Simulation summary

Task: estimate the DFT-HSE06 result for Hg₂Zn₃SSe₄ (R3m) (+3.6% biaxial (112̄0) strain at constant perpendicular cell length).
Answer: computed bandgap energy 0.53 eV

Task: estimate the MACE-MPA-0 (machine-learned potential) result for ordered Sn₀.₁Ge₀.₃Si₀.₆ (I4̄m2).
Answer: lowest optical-branch frequency at the BZ center (negative for an imaginary mode) 65.08 1/cm